DFT results

TaNb<sub>2</sub>V<sub>3</sub>N<sub>6</sub> [Pm], -3% axial strain along [010] at fixed cross-section | PBE | DOS within ~0.4 eV of E<sub>F</sub>: 0.159 states/eV per atom
HfNb<sub>2</sub>TaC<sub>4</sub> [R3m], same cell size and shape as HfNb<sub>2</sub>VC<sub>4</sub> | r2SCAN | computed bandgap energy: 0.00 eV
RuCoNi<sub>2</sub> [Cc], uniaxial strain ∥ [100]: +1.2% | r2SCAN | DOS within ~0.2 eV of E<sub>F</sub>: 1.060 states/eV per atom | degree of spin polarisation around E<sub>F</sub>: -41.09 % | highest spin magnetic moment among all atomic sites: 1.984 μB
Cu<sub>2</sub>InScO<sub>4</sub> [P-3m1] | PBE | second-order elastic constant C<sub>33</sub>: 331.0 GPa | second-order elastic constant C<sub>44</sub>: 19.25 GPa | Poisson's ratio from the Hill-averaged bulk and shear moduli: 0.356 | speed of sound (longitudinal, polycrystalline): 5.853 km/s | speed of sound (shear waves, polycrystal): 2.771 km/s | elastic Debye temperature θ<sub>D</sub>: 388.1 K
W2MoReS8 [Pmm2] | LDA | DOS within ~0.4 eV of E<sub>F</sub>: 0.253 states/eV per atom
zircon-type scandium phosphate, +1.5% axial strain along [110] at fixed cross-section | PBEsol (remark: doubtful) | effective mass of electrons: 2.45 m_e
Al<sub>3</sub>P<sub>2</sub>As [P3m1], +1% axial strain along [0001] at fixed cross-section | TPSS | computed bandgap energy: 1.70 eV
PtPd<sub>2</sub>Ni [Pmm2] | PET-OMat-S (machine-learned potential) (remark: without LO-TO splitting) | highest-frequency Γ mode without LO–TO splitting: 215 cm-1
NbP (niobium phosphide) [F-43m] | PET-OMAD-S (machine-learned potential) | mean atomic volume: 21.1 Å³ per atom
TaNbCN [P-6] | PBE | cell parameter a: 5.278 Å | lattice constant c: 5.920 Å | ρ: 10.46 g/cm3 | average nearest-neighbour interatomic distance: 2.109 Å | shortest center-to-vertex distance in the N coordination polyhedron: 2.040 Å | maximum distance from N to its first-shell neighbors: 2.234 Å
Cs2Sn2Cl3I3 [P-4m2] | PBE (remark: doubtful: it includes the strain energy of another functional's geometry) | formation energy: -1.24 eV/atom
NiCu<sub>2</sub>Ag [P4/mmm] | PBE | lowest zone-center optical phonon frequency (negative if imaginary): 117.8 cm-1